Calculated properties

crystal & space group & system & functional & remark & result \\
\hline
intermetallic Ti$_{2}$TaAl$_{9}$ (100) surface & C2/m, No. 12 & 20.5 Å thick & DFT (PBEsol) & - & density of states within about 0.2 eV of the Fermi level 0.480 states/eV per atom \\
KHI$_{2}$ (100) surface & I4/mcm, No. 140 & 11.8 Å thick & DFT (LDA) & - & ionization potential 6.30 eV \\
willemite-II silicon nitride & - & neutral vacancy on the Si sublattice ($\mathrm{V_{Si}}$), N-rich environment, 28 atoms per supercell & DFT (LDA) & - & formation energy 7.60 eV \\
thorium osmium silicide ThOsSi$_{3}$ & I4mm, No. 107 & (100) facet, 10.5 Å thick & MS-PBEl & - & work function 4.03 eV \\
H$_{6}$AlO$_{4}$I & C2/c, No. 15 & - & GW (G₀W₀@HSE06) & - & calculated widest gap near the Fermi level 7.229 eV; calculated gap between filled and empty levels 7.229 eV \\
Ti2PdN & P63/mmc & neutral Ti vacancy, 32-atom cell, from the pure elements & SevenNet-l3i5 (machine-learned potential) & - & formation energy 2.15 eV \\
niobium monosulfide (NbS) & P3m1, No. 156 & Si dopant on a Nb site ($\mathrm{Si_{Nb}}$), substitution level 1/18 & hybrid DFT (HSE06) & - & substitution energy 3.09 eV \\
ordered Si$_{0.5}$Sn$_{0.5}$ & I$\bar{4}$, No. 82 & As dopant on a Si site ($\mathrm{As_{Si}}$) (next to 4 Si), substitution level 1/15 & DFT (PBEsol) & - & substitution energy 0.68 eV \\
PtNi5GeSi5 & Pm & neutral B interstitial, 24-atom cell, from the pure elements & hybrid DFT (HSE06) & doubtful: it includes the strain energy of another functional's geometry & formation energy 2.63 eV \\
cesium palladium hydride Cs$_{2}$PdH$_{4}$ & P4$_{2}$/mnm, No. 136 & (100) facet, 15.3 Å thick & hybrid DFT (HSE06) & - & calculated smallest direct gap 4.003 eV \\
magnesium sesquicarbide (Mg$_{2}$C$_{3}$) & C2/m, No. 12 & - & hybrid DFT (HSE06) & - & calculated band gap 2.35 eV \\
copper gallium germanide CuGa$_{3}$Ge & P3$_{1}$21, No. 152 & - & hybrid DFT (HSE06) & doubtful: it includes the strain energy of another functional's geometry & formation energy 0.04 eV per atom \\
intermetallic NbNiSn (110) surface & F$\bar{4}$3m, No. 216 & 10.5 Å thick & DFT (r2SCAN) & - & surface energy 1.46 J/m² \\
ordered Cd$_{0.8}$Hg$_{0.2}$S$_{0.2}$Te$_{0.8}$ (11$\bar{2}$0) surface & R3m, No. 160 & 4.5 Å thick & DFT (PBEsol) & - & surface energy 0.20 J/m² \\
intermetallic Ta$_{4}$Nb$_{3}$ & R$\bar{3}$m, No. 166 & neutral vacancy on the Ta sublattice ($\mathrm{V_{Ta}}$) (next to 4 Nb and 4 Ta), 28 atoms/cell & r2SCAN+SOC & - & density of states within about 0.4 eV of the Fermi level 1.197 states/eV per atom \\
wurtzite GaN & P63mc & Ca substituting for Ga, 1 in 18 & DFT (PBEsol) & - & substitution energy 1.86 eV \\
LiRhSe2 & P-3m1 & (10-10) surface, 16.3 Å film & N12 & doubtful & work function 4.87 eV \\
CsRbTlSb & Imm2 & - & hybrid DFT (HSE06) & - & formation energy -0.36 eV per atom \\
ordered Al$_{4}$P$_{2.5}$As$_{0.5}$Bi & Pm, No. 6 & - & DFT (PBEsol) & - & bulk modulus 69 GPa \\
zirconium platinum silicide Zr$_{3}$Pt$_{4}$Si$_{4}$ & C2/m, No. 12 & Ga dopant on a Si site ($\mathrm{Ga_{Si}}$) (next to 6 Pt and 3 Zr), substitution level 1/12 & SOGGA & doubtful: it includes the strain energy of another functional's geometry & substitution energy 0.58 eV \\
Zr4InC2S & P-6m2 & - & MS0 & - & density of states within about 0.4 eV of the Fermi level 0.251 states/eV per atom \\
hexagonal PtSn & - & Cr dopant on a Sn site ($\mathrm{Cr_{Sn}}$), substitution level 1/16 & r2SCAN+rVV10 & - & substitution energy 1.33 eV \\
intermetallic Sc$_{2}$Rh$_{3}$Ga (10$\bar{1}$0) surface & P$\bar{3}$m1, No. 164 & 3.8 Å thick & DFT (PBEsol) & - & surface energy 2.05 J/m² \\
ordered TaW$_{0.5}$Mo$_{0.5}$P$_{2}$ (11$\bar{2}$0) surface & P$\bar{6}$m2, No. 187 & 8.1 Å thick & DFT (r2SCAN) & - & density of states within about 0.2 eV of the Fermi level 0.814 states/eV per atom \\